the reactant complex of the gas-phase addition WO2Cl2 + HCOOH → WO(HCOO)(OH)Cl2, singlet; PBE0-D3(BJ)//ωB97X-D3(BJ) (remark: not checked against measurements); enthalpy at 298 K relative to the separated reactants -61.4 kJ/mol
reactant complex of the gas-phase abstraction Ti(CH3)2Cp2 + O → Ti(CH2)(CH3)Cp2 + OH, triplet spin state; PBE0-D3(BJ)//ωB97X-D3(BJ) (remark: not checked against measurements); enthalpy at 298 K relative to the separated reactants -7.2 kJ/mol
the reactant complex of the gas-phase protolysis Ti(CH3O)Cl3 + CH3OH → Ti(CH3O)2Cl2 + HCl, singlet; r2SCAN-D4//ωB97X-D3(BJ) (remark: not checked against measurements); enthalpy at 298 K relative to the separated reactants -53.0 kJ/mol
product adduct of the vapor-phase abstraction step TiBr<sub>4</sub> + GeH<sub>3</sub> → TiBr<sub>3</sub> + GeH<sub>3</sub>Br, doublet spin state; ωB97M-V//ωB97X-D3(BJ) (remark: not checked against measurements); enthalpy at 298 K relative to the separated reactants -130.9 kJ/mol
an intermediate of the gas-phase ligand exchange CuCl + Ga(CH3)3 → Cu(CH3) + Ga(CH3)2Cl, singlet, with both the old and the new bonds; r2SCAN-D4//ωB97X-D3(BJ) (remark: not checked against measurements); enthalpy at 298 K relative to the separated reactants -157.9 kJ/mol
product complex of the gas-phase ligand exchange Mo(CH2CHCH2)Cp(CO)2 + TiCl4 → MoCpCl(CO)2 + Ti(CH2CHCH2)Cl3, S = 0; ωB97M-V//ωB97X-D3(BJ) (remark: not checked against measurements); enthalpy at 298 K relative to the separated reactants 22.9 kJ/mol
reactant complex of the gas-phase reaction Mo((CH3)3CN)2(N(CH3)2)2 + SiH3OH → Mo((CH3)3CNH)((CH3)3CN)(N(CH3)2)2(OSiH3), singlet; second reactant: a molecular model of a lone silanol, in its smallest model; surface modeled: silica; r2SCAN-D4//ωB97X-D3(BJ) (remark: not checked against measurements); enthalpy at 298 K relative to the separated reactants -37.8 kJ/mol
reactant complex of the gas-phase abstraction Cu(P(CH3)3)Cp + CH3 → Cu(P(CH2)(CH3)2)Cp + CH4, doublet spin state; ωB97M-V//ωB97X-D3(BJ) (remark: not checked against measurements); enthalpy at 298 K relative to the separated reactants -6.0 kJ/mol